Simulation summary

We ran r2SCAN on trigonal Ba2C2Ni [No. 164] and found that its formation energy is -0.14 eV/atom.
When tetragonal As4FeLa2Rh3 [No. 115] is calculated with r2SCAN, the net magnetic moment is 0.00 μB/atom.
When tetragonal PdTa2Ti [No. 99] is calculated with r2SCAN, the electrons per atom (filled shells, Ti 3d) is 2.8, the band centre from the Fermi level (filled shells, Ti 3d) is -1.56 eV, the electrons per atom (filled shells, Ta 5d) is 4.0, the band centre from the Fermi level (filled shells, Ta 5d) is -2.12 eV, the electrons per atom (filled shells, Pd 4d) is 9.2 and the band centre from the Fermi level (filled shells, Pd 4d) is -4.06 eV.
We ran r2SCAN on orthorhombic Au6Mg5Sc [No. 71] and found that its formation energy is -0.65 eV/atom.